1. Al3NPAs in P3m1, -2.4% uniaxial strain along [0001]: PBEsol energy relative to the unstrained cell 6.044 meV/atom, uniaxial stress, positive in tension -4.554 GPa
2. In6PAs5 in Pm, no. 6, +4.5% shear, axes [001] and [100]: GFN1-xTB (tight binding) energy relative to the unstrained cell 2.186 meV/atom, shear stress 0.561 GPa
3. IrCo5 in Amm2, -1% biaxial strain in the (100) plane: SevenNet-l3i5 (machine-learned potential) energy relative to the unstrained cell 3.051 meV/atom, mean in-plane stress, positive in tension -4.310 GPa
4. Fe2Co3PtNi2 in Pmmm, -3% biaxial strain in the (001) plane: CHGNet 0.3.0 (machine-learned potential) energy relative to the unstrained cell 5.534 meV/atom, mean in-plane stress, positive in tension -2.956 GPa